First-principles data

cubic Al$_2$NiTa$_3$N (space group Fd$\bar{3}$m) by r²SCAN => real permittivity ε′ at 633 nm 2.5, imaginary part of the relative permittivity at 633 nm 22
tetragonal OsCs$_2$O$_2$Br$_4$ (space group I4/mmm) by r2SCAN+rVV10 => energy above hull (E$_{hull}$) 33 meV atom⁻¹, cohesive energy of the solid 3.72 eV/atom, crystallographic density D$_x$ 4.76 g cm⁻³, formation energy E$_f$ calculated with spin–orbit coupling (SOC) -1.296 eV/atom
rhombohedral ZnPd$_4$Sc$_2$Y (space group R$\bar{3}$m) by r²SCAN => formation enthalpy -0.81 eV/atom
triclinic Mn(C$_3$H$_6$O)$_2$(SCN)$_2$ (space group P$\bar{1}$) by r2SCAN+rVV10 => elastic constant C$_{44}$ 3.3 GPa, elastic constant C$_{55}$ 5.5 GPa, elastic constant C$_{66}$ 4.3 GPa, elastic constant C$_{14}$ 0.7 GPa, elastic constant C$_{15}$ -2.0 GPa, elastic constant C$_{16}$ -2.9 GPa